When the (001) surface of K2IrCl2Br4 (C2/m) (11.7 Å film) is calculated with r²SCAN, the mean nearest-neighbour distance is 2.598 Å, the height difference between the highest and lowest nuclei in the film is 8.825 Å and the minimum atomic pair distance r_min is 2.317 Å.
When MnNb5Ge2 (P-4m2) is calculated with GGA-PBEsol, the formation energy is -0.31 eV per atom.
We ran GGA-PBEsol on the (010) surface of Ga2AlP2Sb (Cm) (8.0 Å film) and found that its calculated bandgap is 0.94 eV.
When Sc2Ta5VRu8 (I4/mmm) is calculated with GGA-PBEsol, the B0 is 241 GPa.
When MgHfNiZn (No. 216) is calculated with vdW-DF-cx, the electronic density of states near the Fermi level (within about 0.2 eV) is 0.546 states/eV per atom and the average Fermi velocity is 3.923 10⁵ m/s.
We ran GW (G0W0 from r2SCAN) on the (100) surface of NaAlSe2 (I4/mcm) (7.5 Å film) and found that its calculated bandgap is 4.83 eV.
We ran r2SCAN-L on a neutral missing Co atom (VCo) in SrCo6S8 (No. 148) (30-atom simulation cell) (remark: doubtful: the average over energy may be far from the value at the Fermi level itself, and can even change the other way) and found that its electronic density of states near the Fermi level (within about 0.4 eV) is 0.610 states/eV per atom.
When the (100) surface of YNiCu (No. 51) (10.0 Å thick film) is calculated with GGA-PBEsol, the surface energy is 1.58 J/m^2.
We ran HSE on Rb2CuAuI4Br2 (Fmmm) and found that its formation energy is -0.89 eV per atom.
We ran GGA-PBEsol on neutral Au on the Cr site (AuCr) in CrPdAu2 (No. 123) (32-atom simulation cell) and found that its electronic density of states near the Fermi level (within about 0.4 eV) is 0.667 states/eV per atom, its spin polarization ratio near the Fermi energy is 76.54 %, its net spin magnetisation per cell is 28.27 Bohr magnetons and its highest spin moment of any atom is 3.600 Bohr magnetons.
When ZrPd5Ag2 (I4/mmm) is calculated with SG4, the electronic density of states near the Fermi level (within about 0.4 eV) is 0.382 states/eV per atom.
We ran SOGGA on NpOSe (No. 129) (remark: doubtful: it includes the strain energy of another functional's geometry) and found that its formation energy is -2.06 eV per atom.